Q³ α-cristobalite SiO₂(101) surface (4.9 SiOH nm⁻²), band of the antisymmetric N-C stretch of CH3 bonded to N (mixed with the rock of CH3 bonded to N; the lower in wavenumber of 2 such; one mode per cell) at the reacting site after the step O-H* + HfCp(NMe2)3 → O-Hf(C5H5)(NMe2)2* + HNMe2, 1.6 nm² cell by r2SCAN+rVV10 (remark: such values missed their lab check in r2SCAN+rVV10; the product may have lower forms) → ν̃_harm 1132 1/cm
bare buckled-dimer Ge(100)-p(2×2) surface, band of the C-H stretch of CH2 bonded to C and N (the lower in wavenumber of 2 such; one mode per cell) at the reacting site after the step Hf(NEtMe)4 → Hf(NEtMe)3* + NEtMe*, 1.3 nm² cell by r2SCAN+rVV10 (remark: the product may have lower forms) → ν̃_harm 2915 1/cm, ν_anh (Morse estimate) 2782 1/cm, vibrational wavenumber in the harmonic approximation with hydrogen exchanged for deuterium 2128 1/cm
β-Si3N4(0001) with 6.0 OH and 6.0 NH per nm², band of the O-H stretch of OH bonded to Si (one mode per cell) at the reacting site after the step O-H* + HfCl4 → O-HfCl3* + HCl, 1.5 nm² cell by DFT-PBEsol (remark: such values missed their lab check in r2SCAN+rVV10; the product may have lower forms) → ν̃_harm 3704 1/cm
(2×1)-O on Mo(110), 0.5 ML, threefold hollow adsorption, gain peak (mostly the umbrella of CH3 bonded to Si) in the infrared difference spectrum (after less before, reacting groups only, field normal to the surface, 20 cm-1 line width) of the step SiMe3(NMe2) → SiMe3* + NMe2*, 1.1 nm² cell by r2SCAN+rVV10 (remark: such values missed their lab check in r2SCAN+rVV10; the product may have lower forms) → ν̃_harm 1270 1/cm
Si(111) surface with all other sites capped by H, band of the Si-H stretch of SiH bonded to three Si (one mode per cell) at the reacting site after the step BH3(g) → BH2* + H* (at two neighbouring top atoms (bare Si and bare Si)), 1.2 nm² cell by r2SCAN+rVV10 (remark: the product may have lower forms) → ν̃_harm 2149 1/cm, ν_anh (Morse estimate) 2069 1/cm, vibrational wavenumber in the harmonic approximation with hydrogen exchanged for deuterium 1546 1/cm
beta-Ga₂O₃ [C2/m], Be_Ga–Liᵢ pair, charge 0, at a 4-fold site of Ga, Cs symmetry, local vibrational mode: the 2nd highest of 2, shared by the defect's Li and Be by PBEsol at r2SCAN's lattice (remark: its lab check passed, but had no case like this) → ν_harm 891 1/cm
HfO₂ [Pca2₁], C_O–C_O pair, charge 0, at a 4-fold site of O, C1 symmetry, local vibrational mode: the highest of 2, mainly a stretch of C-C by PBEsol at r2SCAN's lattice (remark: its lab check passed, but had no case like this) → ν_harm 1355 1/cm
Ru(0001) (clean), band of the antisymmetric C-H stretch of CH3 bonded to C (3 modes per cell) at the reacting site after the step AlMe2(OiPr) → AlMe(OiPr)* + Me*, 1.0 nm² cell by DFT-PBEsol (remark: such values missed their lab check in r2SCAN+rVV10; the product may have lower forms) → intensity-weighted average harmonic wavenumber 3041 1/cm